Simulation summary

Formula; Space group; Theory; Result
Fe2VO5; Cc; hybrid DFT (HSE06); "largest local moment 3.95 μ_B; volume magnetization μ0M 0.00 T; E(lowest non-FM order) − E(FM) -116 meV per magnetic atom"
Fe2GeO5; Pbam; r2SCAN+U; "largest local moment 3.99 μ_B; volume magnetization μ0M 0.00 T; E(lowest non-FM order) − E(FM) -207 meV per magnetic atom"
TiReO4; C2/m; DFT (r2SCAN); "largest local moment 0.78 μ_B; volume magnetization μ0M 0.00 T; E(lowest non-FM order) − E(FM) -119 meV per magnetic atom"
Mo4Fe4GeSi3; Pmn21; DFT (r2SCAN); "largest local moment 2.52 μ_B; volume magnetization μ0M 0.00 T; unsigned degree of spin polarisation at EF 0.00 %; E(lowest non-FM order) − E(FM) -23 meV per magnetic atom"